DFT results

## monoclinic (P21/c) Hf0.5Zr0.5O2 with Gd on 3.12% of the cation sites and Ta on 3.12% of the cation sites, stress-free, one quasi-random Hf15Zr15GdTaO64 cell
HSE06 on r2SCAN+rVV10 geometries results
remark: not checked against measurements
energy relative to the polar o-phase (Pca2_1): -60.0 meV per formula unit

## monoclinic (P21/c) ZrO2 with Al on 3.12% of the cation sites, Ga on 3.12% of the cation sites and compensating vacancies on 1.56% of the O sites, stress-free, one quasi-random Zr30AlGaO63 cell
r2SCAN meta-GGA results
remark: not checked against measurements
energy relative to the polar o-phase (Pca2_1): -46.8 meV per formula unit

## non-polar orthorhombic (Pbcn) Hf0.5Zr0.5O2 with Ga on 3.12% of the cation sites and Ta on 3.12% of the cation sites, stress-free, one quasi-random Hf15Zr15GaTaO64 cell
r2SCAN meta-GGA results
remark: not checked against measurements
energy relative to the polar o-phase (Pca2_1): 26.5 meV per formula unit

## antipolar orthorhombic (Pbca) HfO2 with Ti on 6.25% of the cation sites, stress-free, one quasi-random Hf30Ti2O64 cell
r2SCAN meta-GGA results
remark: not checked against measurements
energy relative to the polar o-phase (Pca2_1): -12.7 meV per formula unit

## tetragonal (P42/nmc) Hf0.5Zr0.5O2 with La on 3.12% of the cation sites, Sc on 3.12% of the cation sites and compensating vacancies on 1.56% of the O sites, stress-free, one quasi-random Hf15Zr15LaScO63 cell
DFT (PBEsol) results
remark: the same calculation in r2SCAN+rVV10 missed its lab check; the tetragonal cell is distorted, and is tetragonal only on average
energy relative to the polar o-phase (Pca2_1): 20.8 meV per formula unit

## In,Ta co-doped antipolar orthorhombic Pbca ZrO2 with 6.25% In and 6.25% Ta on the cation sites, no applied stress, one SQS realization with cell contents Zr28In2Ta2O64
HSE06 on r2SCAN+rVV10 geometries results
remark: not checked against measurements
energy relative to the polar o-phase (Pca2_1): -5.2 meV per formula unit

## La+W co-substituted HfO2 with the tetragonal P42/nmc structure (cation-site fractions: 6.25% La, 3.12% W), no applied stress, one SQS realization with cell contents Hf29La2WO64
r2SCAN meta-GGA results
remark: the same calculation in r2SCAN+rVV10 missed its lab check; the tetragonal cell is distorted, and is tetragonal only on average
energy relative to the polar o-phase (Pca2_1): 37.4 meV per formula unit

## m-phase Hf0.5Zr0.5O2 (P21/c) with a titanium content of 9.38% of all cations, no applied stress, one SQS realization with cell contents Zr15Hf14Ti3O64
HSE06 on r2SCAN+rVV10 geometries results
remark: not checked against measurements
energy relative to the polar o-phase (Pca2_1): -65.8 meV per formula unit

## nonpolar orthorhombic Pbcn polymorph of HfO2 at cation fractions of 3.12% In and 3.12% Nb, no applied stress, one SQS realization with cell contents Hf30InNbO64
r2SCAN meta-GGA results
remark: not checked against measurements
energy relative to the polar o-phase (Pca2_1): 12.0 meV per formula unit

## nonpolar orthorhombic Pbcn polymorph of HfO2 at cation fractions of 6.25% Al and 6.25% Ta, no applied stress, one SQS realization with cell contents Hf28Al2Ta2O64
DFT (PBEsol) results
remark: not checked against measurements
energy relative to the polar o-phase (Pca2_1): 25.3 meV per formula unit

## ZrO2, orthorhombic Pbca, antipolar, V_O site fraction 1.56%, uncompensated, Zr32O63 periodic cell, no epitaxial constraint, relaxed lattice
r2SCAN meta-GGA results
remark: not checked against measurements
energy relative to the polar o-phase (Pca2_1): -11.4 meV per formula unit

## P21/c Hf0.5Zr0.5O2 with 6.25% of the cations replaced by Er, charge-balanced by O vacancies at 1.56% site concentration, no applied stress, one SQS realization with cell contents Hf15Zr15Er2O63
HSE06 on r2SCAN+rVV10 geometries results
remark: not checked against measurements
energy relative to the polar o-phase (Pca2_1): -59.1 meV per formula unit

## tetragonal (P42/nmc) Hf0.5Zr0.5O2 with Gd on 12.5% of the cation sites and Ta on 12.5% of the cation sites, stress-free, one quasi-random Hf12Zr12Gd4Ta4O64 cell
DFT-LDA results
remark: the same calculation in r2SCAN+rVV10 missed its lab check
energy relative to the polar o-phase (Pca2_1): -10.4 meV per formula unit

## Ce-doped t-Hf0.5Zr0.5O2 (P42/nmc, 6.25% Ce on cation sites), no applied stress, one SQS realization with cell contents Hf15Zr15Ce2O64
r2SCAN meta-GGA results
remark: the same calculation in r2SCAN+rVV10 missed its lab check
energy relative to the polar o-phase (Pca2_1): 45.6 meV per formula unit

## Sn-doped monoclinic ZrO2 (P21/c) with 3.12% of cation sites doped and uncompensated O vacancies on 1.56% of O sites, no applied stress, one SQS realization with cell contents Zr31SnO63
r2SCAN+rVV10 results
remark: not checked against measurements
energy relative to the polar o-phase (Pca2_1): -22.5 meV per formula unit

## Pbca ZrO2 with 6.25% Y cation-site substitution, 1.56% compensating O-site vacancies and 3.12% uncompensated O-site vacancies, no applied stress, one SQS realization with cell contents Zr30Y2O61
r2SCAN+rVV10 results
remark: not checked against measurements
energy relative to the polar o-phase (Pca2_1): -6.4 meV per formula unit

## non-polar orthorhombic (Pbcn) Hf0.5Zr0.5O2 with S on 3.12% of the anion sites, no applied stress, one SQS realization with cell contents Hf16Zr16O62S2
r2SCAN+rVV10 results
remark: not checked against measurements
energy relative to the polar o-phase (Pca2_1): 52.6 meV per formula unit

## Hf0.5Zr0.5O2 in the monoclinic P21/c phase, Al substituting on 3.12% of cation sites and F on 1.56% of anion sites, no applied stress, one SQS realization with cell contents Zr16Hf15AlO63F
r2SCAN meta-GGA results
remark: not checked against measurements
energy relative to the polar o-phase (Pca2_1): -53.3 meV per formula unit

## antipolar orthorhombic (Pbca) ZrO2 with Y on 12.5% of the cation sites and compensating vacancies on 3.12% of the O sites, with the dopants clustered on neighbouring sites, Zr28Y4O62 periodic cell, no epitaxial constraint, relaxed lattice
r2SCAN meta-GGA results
remark: not checked against measurements; the polar phase is strongly distorted
energy relative to the polar o-phase (Pca2_1): -4.8 meV per formula unit

## Al+V co-substituted ZrO2 with the tetragonal P42/nmc structure (cation-site fractions: 9.38% Al, 9.38% V), no applied stress, one SQS realization with cell contents Zr26Al3V3O64
HSE06 on r2SCAN+rVV10 geometries results
remark: the same calculation in r2SCAN+rVV10 missed its lab check; the polar phase is strongly distorted; the tetragonal cell is distorted, and is tetragonal only on average
energy relative to the polar o-phase (Pca2_1): -49.4 meV per formula unit

## non-polar orthorhombic (Pbcn) HfO2 with Sc on 12.5% of the cation sites and F on 6.25% of the anion sites, stress-free, one quasi-random Hf28Sc4O60F4 cell
r2SCAN+rVV10 results
remark: not checked against measurements
energy relative to the polar o-phase (Pca2_1): 72.0 meV per formula unit

## nonpolar orthorhombic Pbcn polymorph of ZrO2 at cation fractions of 12.5% In and 12.5% Ta, no applied stress, one SQS realization with cell contents Zr24In4Ta4O64
r2SCAN meta-GGA results
remark: not checked against measurements
energy relative to the polar o-phase (Pca2_1): 16.2 meV per formula unit

## Al+Ta co-substituted Hf0.5Zr0.5O2 with the tetragonal P42/nmc structure (cation-site fractions: 3.12% Al, 3.12% Ta), no applied stress, one SQS realization with cell contents Hf15Zr15AlTaO64
r2SCAN meta-GGA results
remark: the same calculation in r2SCAN+rVV10 missed its lab check
energy relative to the polar o-phase (Pca2_1): 35.2 meV per formula unit

## P21/c HfO2 with 18.8% of the cations replaced by Sc, charge-balanced by O vacancies at 4.69% site concentration, no applied stress, one SQS realization with cell contents Hf26Sc6O61
DFT-LDA results
remark: not checked against measurements; the polar phase is strongly distorted; a more distorted form of the stress-free polar phase is lower
energy relative to the polar o-phase (Pca2_1): -45.7 meV per formula unit

## antipolar Pbca-HfO2 with 6.25% of the host cations replaced by strontium and 3.12% of the oxygen sites left vacant to compensate, no applied stress, one SQS realization with cell contents Hf30Sr2O62
HSE06 on r2SCAN+rVV10 geometries results
remark: not checked against measurements
energy relative to the polar o-phase (Pca2_1): -23.4 meV per formula unit

## antipolar Pbca ZrO2 co-doped with 3.12% Y and 3.12% Sc on the cation sublattice and charge-compensated by 1.56% vacancies on the O sublattice, no applied stress, one SQS realization with cell contents Zr30YScO63
DFT-LDA results
remark: not checked against measurements
energy relative to the polar o-phase (Pca2_1): -9.1 meV per formula unit

## non-polar orthorhombic (Pbcn) HfO2 with Y on 6.25% of the cation sites and F on 3.12% of the anion sites, stress-free, one quasi-random Hf30Y2O62F2 cell
r2SCAN+rVV10 results
remark: not checked against measurements
energy relative to the polar o-phase (Pca2_1): 77.9 meV per formula unit

## antipolar Pbca HfO2 co-doped with 12.5% Gd and 6.25% Ti on the cation sublattice and charge-compensated by 3.12% vacancies on the O sublattice, no applied stress, one SQS realization with cell contents Hf26Gd4Ti2O62
r2SCAN meta-GGA results
remark: not checked against measurements; the polar phase is strongly distorted
energy relative to the polar o-phase (Pca2_1): -13.3 meV per formula unit

## monoclinic (P21/c) Hf0.5Zr0.5O2 with Ge on 3.12% of the cation sites and uncompensated vacancies on 3.12% of the O sites, stress-free, one quasi-random Zr16Hf15GeO62 cell
DFT (PBEsol) results
remark: not checked against measurements
energy relative to the polar o-phase (Pca2_1): -54.5 meV per formula unit

## antipolar orthorhombic (Pbca) HfO2 with La on 6.25% of the cation sites and compensating vacancies on 1.56% of the O sites, with the dopants filling adjacent cation planes in turn, normal to the polar phase's c axis, Hf30La2O63 periodic cell, no epitaxial constraint, relaxed lattice
DFT (PBEsol) results
remark: not checked against measurements
energy relative to the polar o-phase (Pca2_1): -14.2 meV per formula unit

## P21/c HfO2 with 6.25% of the cations replaced by Nd, charge-balanced by O vacancies at 1.56% site concentration, no applied stress, one SQS realization with cell contents Hf30Nd2O63
DFT (PBEsol) results
remark: not checked against measurements
energy relative to the polar o-phase (Pca2_1): -37.8 meV per formula unit

## Ce-doped orthorhombic Pbcn HfO2 with 12.5% of cation sites doped, no applied stress, one SQS realization with cell contents Hf28Ce4O64
r2SCAN+rVV10 results
remark: not checked against measurements
energy relative to the polar o-phase (Pca2_1): 63.0 meV per formula unit